crystal & space group & system & functional & surface formation energy [J/m2] \\
\hline
InNi3Sb2Y3 (010) surface & #44 & NM calculation & DFT (r2SCAN) & 1.14 \\
BBeCo (20-21) surface & #189 & - & DFT (r2SCAN) & 2.22 \\